{"formula": "monolayer phosphorene in contact with TiSe2", "xc": "r²SCAN+rVV10", "ideal work of separation (unrelaxed) [J/m^2]": 0.306, "monolayer–substrate separation [Å]": 3.37, "contact work function [eV]": 5.50, "change in E_vac after adding the 2D layer [eV]": -0.298}